K3OBr (P4/mbm), neutral vacant bromine site, 30-atom supercell, referenced to the pure elements by PBEsol => energy of formation 4.08 eV
AuCu5Ga2 (I4/mmm), neutral Ga-on-Cu antisite (next to 8 Cu and 4 Ga), 32-atom cell, from the pure elements by r2SCAN+SOC (remark: doubtful: it includes the strain energy of another functional's geometry) => energy of formation 0.03 eV
YLiS2 (I41/amd), neutral lithium antisite on the yttrium site, periodic cell with 32 atoms by r2SCAN => avg. 1NN radial relaxation around the defect (+ outward, − inward) 0.004 Å, maximum change in position of a host atom 0.224 Å
In2Co (I4/mcm), (101) facet, film 6.3 angstroms in thickness by r2SCAN (remark: doubtful: the cells may differ in a second way, such as a distortion that only some of them made, so their differences needn't come from the stated change) => net spin moment 0.37 μ_B/atom
Ni2RhNb (Pmmn), (001) facet, film 9.2 angstroms in thickness by PBEsol => γ_surf 2.83 J/m2
LuLi2KSb2 (P-3m1), (11-20) facet, film 9.2 angstroms in thickness by PBEsol => EA 2.60 eV
Cu5YLa4 (P4/mmm) by r2SCAN+rVV10 => electronic density of states near the Fermi level (within about 0.4 eV) 0.871 states/eV per atom
Ir6WTa (P4/mmm), neutral iridium antisite on the tantalum site, periodic cell with 32 atoms by r2SCAN => electronic density of states near the Fermi level (within about 0.4 eV) 0.530 states/eV per atom